## Cs2Ga2SeTe3 (C2)
SevenNet-l3i5 (machine-learned potential) results
bulk modulus: 16 GPa

## trigonal Cd<sub>3</sub>Hg<sub>3</sub>S<sub>2</sub>Se<sub>4</sub> (#156)
PET-OMat-S (machine-learned potential) results
bulk modulus: 45 GPa

## trigonal Cd<sub>5</sub>HgS<sub>5</sub>Se (#156)
PET-MAD-S 1.6 (machine-learned potential) results
bulk modulus: 58 GPa

## trigonal Gd<sub>3</sub>As<sub>2</sub>Bi (#164)
r2SCAN results
bulk modulus: 70 GPa

## tetragonal In<sub>2</sub>Ga<sub>3</sub>As<sub>4</sub>P (#119)
PET-MAD-S 1.6 (machine-learned potential) results
bulk modulus: 61 GPa

## trigonal Cd<sub>2</sub>Zn<sub>4</sub>S<sub>3</sub>Se<sub>3</sub> (#156)
PET-OMAD-S (machine-learned potential) results
bulk modulus: 62 GPa

## rhombohedral In<sub>2</sub>Ga<sub>2</sub>P<sub>3</sub>Sb (#160)
PET-OMAD-S (machine-learned potential) results
bulk modulus: 62 GPa

## TlIn3H4Se4 (P1)
MACE-MPA-0+D3(BJ) (machine-learned potential) results
bulk modulus: 11 GPa